Simulation summary

compound & symmetry & theory & K0 [GPa] & expt. \\
\hline
ordered Al0.5In0.5P & No. 115 & SevenNet-0 (machine-learned potential) & 71 & - \\
Ni2TiSnO6 & R3 & rigid-ion Morse (force field) & 165 & - \\
ordered GeS1.5Se0.5 & No. 166 & LDA & 57 & - \\
Al8P4Sb3As & R3m & SevenNet-l3i5 (machine-learned potential) & 60 & - \\
AgCuIn4 & No. 97 & PBEsol & 72 & - \\
AuCuSn2 & No. 164 & PET-OMat-S (machine-learned potential) & 74 & - \\
Th2SiGe & Pmc21 & PET-MAD-S 1.6 (machine-learned potential) & 93 & - \\
Cd12S2Se9Te & No. 8 & Stillinger-Weber (force field) & 54 & - \\
Br6Cd2CsRb & No. 225 & PBEsol & 30 & - \\
GeN2OTi & No. 9 & MACE-MPA-0 (machine-learned potential) & 59 & - \\
BaLa2O6Zr & No. 14 & MACE-MPA-0 (machine-learned potential) & 87 & - \\
PbS3SeSn3 & No. 123 & PBEsol & 61 & - \\
GeN8Si4Sn & No. 6 & PET-OMat-S+D3(BJ) (machine-learned potential) & 184 & - \\
As5Ga4In4P2Sb & No. 42 & PET-OMat-S (machine-learned potential) & 53 & - \\
GaSb & - & PET-MAD-S 1.6 (machine-learned potential) & 49 & bulk modulus 56 GPa (polycrystal, 298 K) \\
MoNTi & No. 74 & PBEsol & 233 & - \\
ordered CdTe0.5S0.5 & No. 115 & PET-OMat-S (machine-learned potential) & 43 & - \\
ordered Ge1.5Si1.5N4 & No. 5 & MACE-MPA-0 (machine-learned potential) & 210 & - \\
ordered In0.5Ga0.5P & No. 8 & GFN1-xTB (tight binding) & 72 & - \\
BeMgO2 & No. 8 & MACE-MPA-0 (machine-learned potential) & 145 & - \\
S3Se & No. 229 & AM05 & 89 & - \\
rock-salt YN & Fm-3m & r2SCAN+rVV10 & 173 & - \\
ordered Ta0.75Nb0.25 & No. 225 & PBEsol & 202 & - \\
GeNNaO & No. 29 & PBEsol & 89 & - \\
Cd8S3Se5Te4Zn4 & No. 1 & Stillinger-Weber (force field) & 57 & - \\
AlGa2InO6 & No. 146 & PBEsol & 205 & - \\
InP & - & WC & 66 & bulk modulus 73 GPa \\
YSc2In2N5 & I4mm & PBE & 169 & - \\
CuAu-ordered GaAlAs2 & P-4m2 & r2SCAN & 74 & - \\
CoCu & R-3m & MEAM (force field) & 197 & - \\
AsIn3PSb & No. 8 & PET-MAD-S 1.6 (machine-learned potential) & 54 & - \\
Al2AsGa4P5 & No. 1 & GFN1-xTB (tight binding) & 66 & - \\